Computed values

| crystal | space group | case | theory | remark | result |
|---|---|---|---|---|---|
| Sc6WO12 | R-3 | (10-11) surface, ending in 2 O over Sc | DFT-r2SCAN | - | γ_surf 1.47 J m-2 |
| YAl3N4 (yttrium aluminum nitride) | Cm, monoclinic | missing nitrogen atom (v_{N}), site 2a: 0.57 0 0.27 | DFT-HSE06 | further charges may be stable | transition level ε(+3/+2) measured from the VBM 0.53 eV; transition level ε(+3/+2) measured down from the CBM 3.21 eV; transition level ε(+2/+1) measured from the VBM 1.43 eV; transition level ε(+2/+1) measured down from the CBM 2.31 eV; transition level ε(+1/0) measured from the VBM 2.59 eV; transition level ε(+1/0) measured down from the CBM 1.14 eV |
| Y-Pt compound Y2Pt | Pnma, orthorhombic | neutral missing platinum atom (v_{Pt}), Pt-rich growth conditions | DFT-r2SCAN | - | formation enthalpy 3.91 eV |
| Zn3Se2S | Cc, monoclinic | nitrogen on the sulfur site (N_{S}), growth conditions most conducive to defect formation | r2SCAN with HSE06 band edges | - | E_form at the VBM (q = +1) 3.43 eV; E_form at the VBM (q = 0) 2.75 eV; E_form at the VBM (q = -1) 2.83 eV |
| CdBeTe2 (cadmium beryllium telluride) | I-42d, tetragonal | (101) surface plane, outermost layer a half-occupied layer of Te, subsurface Cd | r2SCAN+rVV10 | - | out-of-plane displacement of outer tellurium atoms (positive away from the slab centre) 0.13 Å |
| Tb-Ga compound TbGa | Cmcm, orthorhombic | (001) surface plane, outermost layer TbGa, subsurface TbGa | DFT-r2SCAN | - | out-of-plane displacement of outer terbium atoms (positive away from the slab centre) -0.08 Å; out-of-plane displacement of outer gallium atoms (positive away from the slab centre) -0.12 Å |
| rhombohedral alite (Ca3SiO5) | - | lanthanum on the calcium site (La_{Ca}), Wyckoff position 9b at (0.17, 0.83, 0.78) | r2SCAN with HSE06 band edges | further charges may be stable; The perfect crystal gains by a distortion that a defect or a carrier set off in another calculation, so it is probably unstable at 0 K, and these numbers are for the undistorted form | no. of unpaired electrons for defect charge +1 0.00; no. of unpaired electrons for defect charge 0 1 |
| K2SrP4O12 | I-4, tetragonal | hydrogen at an interstitial site (H_{i}) | DD-RSH-CAM | - | transition level ε(+1/-1) measured from the VBM 6.61 eV; transition level ε(+1/-1) measured down from the CBM 4.10 eV |
| Pt5InP | P4/mmm | (001) surface, ending in half a plane of P over 2 Pt | DFT-r2SCAN | - | out-of-plane displacement of outer phosphorus atoms (positive away from the slab centre) -0.41 Å |
| Mo0.25V0.75O2 | P42/mnm, tetragonal | random substitutional alloy | r2SCAN+U | - | mixing energy 10.2 meV atom⁻¹; symmetric Margules parameter W 0.164 eV per shared site; spin magnetisation per atom 0.42 μB per atom; ρ_calc 5.07 g/cc; excess volume relative to Vegard's law 0.1 % |
| Sr3InRhO6 (strontium indium rhodium oxide) | R-3c, rhombohedral | cerium on the strontium site (Ce_{Sr}) | r2SCAN with HSE06 band edges | further charges may be stable | transition level ε(+2/+1) measured from the VBM 1.32 eV; transition level ε(+2/+1) measured down from the CBM 2.00 eV; transition level ε(+1/0) measured from the VBM 2.81 eV; transition level ε(+1/0) measured down from the CBM 0.51 eV |
| ordered GaSb0.75As0.25 | P-43m, cubic | antimony antisite on the arsenic site (Sb_{As}), growth conditions most conducive to defect formation | r2SCAN+rVV10 with HSE06 band edges | Its formation energy is below zero at every Fermi level, so either the crystal takes up this defect in bulk, or a competing phase that would limit it isn't listed | E_form at the VBM (q = 0) -0.15 eV |
| La3CuGeSe7 | P63, hexagonal | missing selenium atom (v_{Se}), on the 6c site with fractional coordinates (0.1, 0.58, 0.26) | DD-RSH-CAM | further charges may be stable | transition level ε(+2/0) measured from the VBM 0.86 eV; transition level ε(+2/0) measured down from the CBM 1.59 eV |
| Ba3ZnON2 | P4/mmm | Al on Zn's site | r2SCAN with HSE06 band edges | - | no. of unpaired electrons for defect charge +1 0.00; no. of unpaired electrons for defect charge 0 1 |
| Y2WO6 | P212121 | O vacancy, site 4a at 0.08 0.84 0.03 | r2SCAN with HSE06 band edges | further charges may be stable | transition level ε(+2/+1) measured from the VBM 3.96 eV; transition level ε(+2/+1) measured down from the CBM 1.02 eV; transition level ε(+1/0) measured from the VBM 3.97 eV; transition level ε(+1/0) measured down from the CBM 1.02 eV |
| CsPCl4 | C2/m, monoclinic | - | DFT-HSE06 | - | theoretical energy band gap of an isolated layer 4.69 eV |
| 3C-SiC | - | Sn_{i} diffusion, +4 charge state | RPA+ on r2SCAN's orbitals | this method missed its lab check | activation energy for 3D migration 4.83 eV |
| chalcopyrite CuAlTe2 | - | vanadium on the copper site | r2SCAN+rVV10 with HSE06 band edges | - | transition level ε(+2/+1) measured from the VBM 0.11 eV; transition level ε(+2/+1) measured down from the CBM 2.15 eV; transition level ε(+1/0) measured from the VBM 1.23 eV; transition level ε(+1/0) measured down from the CBM 1.03 eV; transition level ε(0/-1) measured from the VBM 1.97 eV; transition level ε(0/-1) measured down from the CBM 0.30 eV |
| Sr2Ta2O7 | Cmcm | (110) surface, ending in half a plane of O over Ta, 2 O, Ta, 2 O and Sr | DFT-r2SCAN | - | out-of-plane displacement of outer oxygen atoms (positive away from the slab centre) 0.37 Å |
| tetragonal CuRh2O4 | - | neutral missing oxygen atom (v_{O}), O-rich growth conditions | DFT-r2SCAN | - | formation enthalpy 2.91 eV |
| Hf-Rh-Ga compound HfRhGa | P-62m, hexagonal | - | DFT-r2SCAN | - | formation energy -0.87 eV per atom |
| Ho7PtI12 (holmium platinum iodide) | R-3, rhombohedral | (31-42) surface plane, outermost layer Ho, subsurface Ho5PtI12, from the bulk band edges | r2SCAN+rVV10 | 4f levels left out | valence band maximum below the vacuum level 3.40 eV |
| Ti-Sn compound Ti3Sn | Pm-3m, cubic | (111) surface plane, outermost layer Ti3Sn, subsurface Ti3Sn | DFT-r2SCAN | - | on-site magnetic moment μ of the outermost Ti atoms 1.31 μB |
| Pr5GeSi2 | I4/mcm | (110) surface, ending in half a plane of Pr2Ge2 over 2 Pr | DFT-r2SCAN | - | out-of-plane displacement of outer praseodymium atoms (positive away from the slab centre) 0.04 Å; out-of-plane displacement of outer germanium atoms (positive away from the slab centre) -0.32 Å |